First-principles data

Q: What does r2SCANh give for Al7Ga16In8SbO48 [#5]?
A: The calculated band gap is 1.79 eV.

Q: What does PET-MAD give for ε-SnCu3 [#59] (temperature: 800)?
A: The thermal expansion anisotropy (α_max − α_min along the cell axes) from 300 K to 800 K in MD with a universal potential is 15.1 ppm/°C.

Q: What does r2SCAN give for the (111) face of InY3O6 [#206]?
A: The surface energy σ is 1.01 J/m².

Q: What does r2SCAN give for the point defect V_{Cu}^{×} in CZTS (Cu2ZnSnS4) [#82]?
A: The total magnetic moment change ΔM upon vacancy formation is 0.00 μB.

Q: What does G0W0@r2SCAN give for calcium indate (CaIn2O4) [#227] (start: r²SCAN)?
A: The minimum direct gap from r²SCAN-based G₀W₀ is 4.10 eV and the difference between the direct and fundamental band gaps (G0W0 from r2SCAN) is 0.00 eV.
Experimentally, CaIn2O4 (Pnma) has a band gap of 3.2 eV (powder, approximate, RuO2-loaded photocatalyst).

Q: What does r2SCAN give for AgSi15C16 [#217]?
A: The heat of formation is -0.09 eV atom⁻¹.

Q: What does r2SCAN give for ZnO [F-43m]?
A: The ρ is 5.71 g/cc.
Experiment gives ZnO (hexagonal, P63mc) a density of 5606 kg/m³, or 5.606 g/cm³ (293 K).

Q: What does r2SCAN+rVV10 give for SnCd24Hg7Se32 [#215]?
A: The ρ is 6.08 g/cc, the energy above the convex hull of competing phases is 23 meV atom⁻¹ and the cohesion energy is 2.56 eV atom⁻¹.

Q: What does r2SCAN give for spinel nickel germanate?
A: The heat of formation is -1.50 eV atom⁻¹.

Q: What does r2SCAN give for Ga3Cu2Hf2 [#63]?
A: The heat of formation is -0.41 eV atom⁻¹.

Task: estimate the r2SCAN result for the (101) surface of Ca5MnO6 [C2/m].
Answer: surface energy σ 0.76 J/m²

Task: estimate the r2SCAN result for In4IrMg [#140].
Answer: average volume per atom 21.7 Å^3/atom

Q: What does r2SCAN+rVV10 give for NbCrTe5 [#11]?
A: The interlayer slip barrier per unit area is 3.57 meV/Å² and the interlayer sliding barrier (at the harder gap if there are two) is 3.57 meV/Å².

Task: estimate the r2SCAN result for the (100) face of ZrSc5N4 [#12] (remark: on (100), next to Sc).
Answer: dissociation barrier of adsorbed NH3 (r2SCAN) 0.63 eV, r2SCAN dissociative adsorption energy of NH3 (adjacent fragments) -2.53 eV and r²SCAN transition state energy for dissociative chemisorption of NH3 -0.135 eV

Q: What does r2SCAN give for Sn2GaLa5 [#140]?
A: The shear modulus G is 19 GPa and the modulus of elasticity in tension is 50 GPa.

Q: What does r2SCAN+rVV10 give for Zn2Cu4La [#62]?
A: The average volume per atom is 15.3 Å^3/atom.

Task: estimate the r2SCAN result for the (001) surface of Zr6Sn2O [P4/mnc].
Answer: surface energy σ 1.46 J/m²

Task: estimate the r2SCAN+rVV10 result for PtK2Te2 [#71].
Answer: average volume per atom 31.8 Å^3/atom

Task: estimate the r2SCAN+rVV10 result for VHfGe [#129].
Answer: average volume per atom 16.3 Å^3/atom

Q: What does r2SCAN+rVV10 give for InBi3S6 [#11]?
A: The ρ is 6.33 g/cc, the energy above the convex hull of competing phases is 45 meV atom⁻¹ and the cohesion energy is 3.35 eV atom⁻¹.

Q: What does PBEsol against the same mixture relaxed again give for Fe2Y3Si3 [#63] (compare: mixture)?
A: The PBEsol decomposition energy ΔE_decomp (compound minus competing-phase mixture) is -36 meV atom⁻¹.

Q: What does r2SCAN give for Ti6NiN4 [#139]?
A: The magnetic moment is 0.00 μB/atom.

Task: estimate the r2SCAN result for the (100) face of W2Zr [#227].
Answer: surface energy σ 3.34 J/m²

Task: estimate the r2SCAN result for the (0001) surface of Pt3In2 [P63/mmc] (remark: on (0001), S next to In, H to Pt).
Answer: dissociation barrier of adsorbed H2S (r2SCAN) 0.35 eV, energy barrier for dissociating gaseous H2S on the surface (r²SCAN) 0.06 eV, r2SCAN dissociative adsorption energy of H2S (adjacent fragments) -0.45 eV and r²SCAN transition state energy for dissociative chemisorption of H2S 0.056 eV

Q: What does r2SCAN+rVV10 give for PtC4O2N2H10Cl2 [#2]?
A: The shear modulus G is 7 GPa and the modulus of elasticity in tension is 19 GPa.

Q: What does RPA, on RPBE's structures give for the (103) face of GaRuMg [#107] (sites: 2)?
A: The CO adsorption energy E_ads calculated within the random-phase approximation (RPA) is -1.94 eV.

Task: estimate the r2SCAN+U result for Ag2CaO4 [#88].
Answer: ρ 5.99 g/cc and energy above the convex hull of competing phases -82 meV atom⁻¹

Q: What does r2SCAN give for the point defect Cu_{i} in Al3O3N [#166]?
A: The Δμ_tot of the cell upon incorporation of a single Cu atom is 1 μB.

Task: estimate the the study of doping limits (r2SCAN+rVV10, against HSE06's band edges) result for SbSiTe3 [R-3].
Answer: p-type Fermi-level pinning energy above the valence-band maximum -0.54 eV

Q: What does r2SCAN+rVV10 give for the (211) surface of BeSiAsP [I212121]?
A: The surface energy σ is 1.29 J/m².

Task: estimate the r2SCAN result for InTiNi2 [#225].
Answer: ρ 8.33 g/cc, energy above the convex hull of competing phases 22 meV atom⁻¹, cohesion energy 4.47 eV atom⁻¹ and density of states at the Fermi level 0.87 per eV per atom

Task: estimate the r2SCAN+rVV10 result for In3Zr2 [#83].
Answer: calculated band gap 0.00 eV